First-principles data

Within ωB97M-V/SMD//B3LYP-D4, the second transition state in the aqueous cleavage of the Si-H bond of SiH(GeH3)2-H (a cluster model of SiGe) by NH2O⁻ (3 further explicit waters, etchant at 1 mol/L, associative path; at this point: Si-H breaks and 2 H transfers) is found to have a WBI(Si–H_leaving) of 0.16, an IAO atomic charge at the Si centre of 0.67 e and a charge of the departing H atom in the intrinsic atomic orbital basis of -0.27 e.

A Cl dopant on a Ni site ($\mathrm{Cl_{Ni}}$) in NiAl in Pm$\bar{3}$m, cubic (CsCl type structure, 108-site supercell) was studied in DFT-r2SCAN (remark: not checked against measurements), where its site preference energy (by which it's more stable than Cl on Al's site, with the chemical potentials of the host's elements equally far below the pure elements') equals 0.33 eV and its site preference energy (by which it's more stable than interstitial Cl, with the chemical potentials of the host's elements equally far below the pure elements') equals 2.69 eV.

The reaction Si-O + NH3 → Si-NH2 + H-O of one molecule with one Si-O bond in amorphous La2Si2O7 (at one 1.71 Å bond picked as typical, with the attacked Si bonded to 4 O, and the leaving O to 2 Si and 1 La at angles of 88° and 127° to the bond, before the molecule comes) was studied in r2SCAN+rVV10 (remark: a learned potential made the glass), where its net Bader charge of the silicon atom under attack equals 3.19 e and its Bader charge on the leaving O atom equals -1.65 e.

Within rev-vdW-DF2 on r2SCAN+rVV10 geometries, one Kr atom in amorphous H$_{12}$Si$_{108}$ (a-Si:H, 10 at.% H) (at one cell's lowest site, centred 2.16 Å from the nearest atom of the undisturbed glass, closest contact Kr to H 2.54 Å) (remark: not checked against measurements; a learned potential made the glass) is found to have an energy of solution from the gas phase (negative if energetically favourable) of 0.30 eV.

An ordered monolayer of the carboxylic acid C12H25NO2 (R-COOH → RCOO* + H*, R = 11-aminoundecyl, H* on a surface anion) on bare (101)-oriented anatase TiO$_{2}$ substrate (3.45 molecules per nm², 2 per cell) was studied in BEEF-vdW on rev-vdW-DF2 geometries (remark: not checked against measurements), where its energy of reaction per attached molecule starting from the unfunctionalised substrate and the gas (negative if downhill) equals -1.77 eV.

A C atom (bonded to H and 2 C) of intact adsorbed 2,2,6,6-tetramethyl-3,5-heptanedione (enol) on hydroxylated m-HfO$_{2}$($\bar{1}$11) slab with 2.3 singly coordinated and 2.3 bridge-bonded OH groups per nm² of surface (coverage 0.57 per nm²) was studied in r2SCAN ΔSCF on r2SCAN+rVV10 geometries (remark: not checked against measurements; at best metastable, as a reacted form is lower), where its core-level C 1s binding-energy shift (relative to C bonded to H and 2 C in gaseous Hthd) equals 0.22 eV, its initial-state part of the C 1s shift (relative to C bonded to H and 2 C in gaseous Hthd) equals 1.18 eV and its final-state (screening) part of the C 1s shift (relative to C bonded to H and 2 C in gaseous Hthd) equals -0.96 eV.

The ligand transfer F* + SOCl2 → Cl* + SOFCl, which hands Cl to a top Mg atom (originally bonded to 5 F) on MgF2(110) (1.58 nm² cell) was studied in rev-vdW-DF2//r2SCAN+rVV10 (remark: not checked against measurements; the product has a lower form), where its net reaction energy including product desorption, relative to the separated reactants equals 1.19 eV and its energy to desorb the gaseous product equals 1.07 eV.

The band of the symmetric C-H stretch of CH3 bonded to Al (the higher in wavenumber of 2 such; one mode per cell) at the reacting site before the step AlMe2* → AlMe* + Me* (earlier: AlMe3 monomer dissociates at its bond to Me) on bare a-InGaZnO$_{4}$ (amorphous InGaZnO$_{4}$) surface (1.2 nm² cell) was studied in rev-vdW-DF2 (remark: such values missed their lab check in r2SCAN+rVV10; one small patch, and a learned potential made the glass), where its harmonic vibrational wavenumber ν̃ equals 2913 cm-1.